First-principles data

Task: estimate the PBE result for ordered SrHf0.5Ti0.5O3 (space group Amm2, no. 38) (-1% biaxial strain in the (001) plane).
Answer: energy relative to the unstrained cell 2.796 meV/atom and mean in-plane stress, positive in tension -3.165 GPa

Task: estimate the r²SCAN result for anatase HfO2 (space group I41/amd) (-1% biaxial strain in the (001) plane).
Answer: energy relative to the unstrained cell 2.866 meV/atom and mean in-plane stress, positive in tension -3.154 GPa